Simulation summary

* CdIn₂La₂Mg₂Zn in No. 115: PBEsol energy of mixing from MgLaZnIn and MgLaCdIn in the F-43m structure 0.309 meV/atom